We ran r2SCAN meta-GGA on the Ta6Mo5Co (123) surface (Immm, orthorhombic) and found that its E_surf is 2.86 J/m².
When the (112) surface of Cs2TeO4 (Pnma) is calculated with r2SCAN+rVV10, the E_surf is 0.36 J/m².